Calculated properties

r2SCAN run on Ga2O3 (amorphous), Ga atom (with a share of the trapped electrons; neighbours O at 1.89, 1.92 and 1.98 Å; nearest metal Ga at 2.50 Å; 4.75 Å from the defect) at interstitial H (charge -1; as a hydroxyl; nearest metals Ga at 2.4 Å, Ga at 2.4 Å, Ga at 2.9 Å, Ga at 3.3 Å and Ga at 3.4 Å) (remark: not checked against measurements; a learned potential made the glass; metals trap two of the electrons; includes a lasting rearrangement of the glass; without the cell's charged background, about 0.2 eV higher per unit of positive charge; with the core hole its sign may differ) finished: initial-state ΔBE(Ga 1s) vs. the Ga mean in the defect-free film = -0.15 eV, initial-state ΔBE(Ga 1s) vs. the same atom without the defect = -0.19 eV